Computed values

Within HSE06 with spin-orbit coupling where it matters, at 300 K, beta-NaFeO2-type ZnGeN2 is found to have a density-of-states mass of the electrons in HSE06 of 0.22 mₑ.

In2SnS [I-42d] was studied in G₀W₀@HSE06 with spin-orbit coupling, where its inversion energy by G0W0 (negative if inverted) equals 0.29 eV and its margin of the class by G0W0 equals 0.29 eV.

MgAl [P4/mmm] was studied in r2SCAN, where its density equals 2.27 g/cm³, its energy above competing phases equals 23 meV/atom, its cohesive energy equals 2.65 eV/atom and its states at Fermi level equals 0.37 per eV per atom.

MgHf4N5 [I4/m] was studied in r2SCAN, where its least plasma energy over polarisations equals 5.31 eV, its ratio of the second-greatest to the greatest of the three principal plasma energies equals 0.68, its share of sunlight that a flat surface absorbs equals 30 %, its transmittance of daylight through a film 10 nm thick equals 61 %, its plasmonic quality −ε1/ε2 at 633 nm equals 1.94 and its reflectance at 633 nm equals 80 %.

The (100) surface of Zn4BeS5 [I-4m2] was studied in r2SCAN, where its surface energy equals 0.55 J/m².

Sc4P3Se [Cmmm] was studied in isotropic Eliashberg theory in r2SCAN, where its superconducting temperature by isotropic Eliashberg theory equals 0.0 K.

ottemannite Sn2S3 was studied in HSE06 with spin-orbit coupling where it matters, averaged at 300 K, where its mean hole mass in HSE06 equals 0.83 mₑ.

Ti3GeO8 [Immm] was studied in r2SCAN+rVV10, where its density equals 4.73 g/cm³, its energy above competing phases equals 28 meV/atom and its cohesive energy equals 6.45 eV/atom.

Within r2SCAN+U, Cu3Mo2O9 [P-1] is found to have a shear modulus of 26 GPa and a Young's modulus of 65 GPa.

Within HSE06+D3, YInTe3 [Cmc21] is found to have a volume of 32.4 Å³ per atom.

Within Boltzmann equation in r2SCAN+rVV10, with Ca's mass set to 24.3, Ca2In2SeS4 [P-3m1] (temperature: 300, mass of: Ca, mass: 24.3) is found to have a mean lattice thermal conductivity at 300 K by the Boltzmann equation in r2SCAN, with one element's mass changed of 7.54 W/(m K), a lattice thermal conductivity in its best direction at 300 K by the Boltzmann equation in r2SCAN, with one element's mass changed of 10.24 W/(m K), a lattice thermal conductivity in its worst direction at 300 K by the Boltzmann equation in r2SCAN, with one element's mass changed of 2.14 W/(m K), a ratio of the best direction's lattice thermal conductivity to the worst's at 300 K by the Boltzmann equation in r2SCAN, with one element's mass changed of 4.79, a mean lattice thermal conductivity with one isotope of each element at 300 K by the Boltzmann equation in r2SCAN, with one element's mass changed of 7.62 W/(m K) and a mean width of the phonons, as a share of their frequency, at 300 K by the Boltzmann equation in r2SCAN, with one element's mass changed of 1.47 %.

Within Boltzmann equation in the hybrid HSE06, wurtz-stannite Cu2HgSiS4 is found to have a share of the lattice thermal conductivity that is tunnelling between modes at 300 K by the Boltzmann equation in HSE06 of 7.85 %, a mean width of the phonons, as a share of their frequency, in HSE06 at 300 K of 4.4 % and a mean lattice thermal conductivity at 300 K by the Boltzmann equation in HSE06 of 1.80 W/(m K).

Ca6In2O [Fm-3m] was studied in r2SCAN, with independent particles, where its film's extinction coefficient k at 193 nm equals 1.45 and its film's refractive index n at 193 nm equals 0.83.

BaIrGa6 [P4/mmm] was studied in r2SCAN, where its density equals 7.77 g/cm³, its energy above competing phases equals 26 meV/atom, its cohesive energy equals 3.75 eV/atom and its states at Fermi level equals 0.35 per eV per atom.

Ba3Sc2O6 [I4/mmm] was studied in HSE06, where its energy of formation equals -3.15 eV per atom.

Co3ZnN [Pm-3m] was studied in r2SCAN, where its bulk modulus equals 218 GPa.